DFT results

PdKCsH<sub>2</sub> [I4mm] by DFT (PBEsol) → energy of formation -0.23 eV per atom
Ag2Pt5Cu [I4/mmm] by DFT (PBEsol) (remark: doubtful: the k-mesh, or the interpolation on it, may be too coarse) → density of states within about 0.2 eV of the Fermi level 0.742 states/eV per atom
Zn<sub>4</sub>MoZr [F-43m], biaxially strained by +1% in the (111) plane by PET-OMat-S (machine-learned potential) → energy relative to the unstrained cell 2.240 meV/atom, mean in-plane stress, positive in tension 2.268 GPa
Nb<sub>2</sub>KCsO<sub>6</sub> [R3m] by r2SCAN meta-GGA → volume 14.1 Å³ per atom